Simulation summary

Task: estimate the HSE06-D3(BJ)//r²SCAN+rVV10 result for the reaction C11H19O2* + H2O → Hthd + OH* at a full inhibitor layer of 2,2,6,6-tetramethyl-3,5-heptanedione (enol) (bound by Hthd + OH* → C11H19O2* + H2O; 1.7 per nm²) on amorphous HfO2 with 6.7 OH/nm² (lateral cell area: 1.19 nm²) (remark: r2SCAN+rVV10 missed its lab check on layers' densities and losses; crowded by its periodic images; one patch of a glass that a learned potential made).
Answer: activation energy E_a referenced to the adsorbed state 1.91 eV and transition-state energy referenced to the reactants at infinite separation 0.89 eV